Simulation summary

In the lab, unstrained SiC (2H, P63mc) shows a band gap of 3.3 eV (indirect). When 2H-silicon carbide (-1.5% uniaxial strain parallel to [0001]) is calculated with hybrid DFT (HSE06), the computed energy band gap is 3.32 eV.
When Cd1 S1 Te2 Zn2 (space group No. 21) is calculated with SOGGA, the computed energy band gap is 0.00 eV.
We ran hybrid DFT (HSE06) on ZrTi2N3 (space group P4/mmm) and found that its electronic density of states near the Fermi level (within about 0.4 eV) is 0.317 states/eV per atom.
Measurements on ScAlO3 (perovskite, Pnma) find a density of 4.28 g/cm³. When ScAlO3 (space group P21/m) is calculated with DFT (r2SCAN), the lattice parameter along the a axis is 5.157 Å, the cell length b is 3.236 Å, the c-axis lattice parameter is 7.434 Å, the theoretical density is 3.364 g/cc, the mean NN distance is 1.847 Å and the conventional unit-cell parameter β is 107.4 °.
When CdTiTeO6 (space group P312) is calculated with DFT (r2SCAN), the theoretical density is 5.748 g/cc, the mean NN distance is 1.976 Å, the lattice parameter along the a axis is 5.161 Å, the c-axis lattice parameter is 4.807 Å and the ⟨d⟩ from the Cd site to its 6 NNs is 2.336 Å.
We ran hybrid DFT (HSE06) on Cd1 Mg2 S1 Te2 (space group No. 21) and found that its average volume per atom is 26.9 Å^3/atom.
When HfW5Ga2 (space group P-4m2) is calculated with DFT (r2SCAN), the formation energy from the elements is 0.02 eV/atom.
When MoPt2Au (space group P4/mmm) is calculated with hybrid DFT (HSE06), the θD^el is 283.3 K.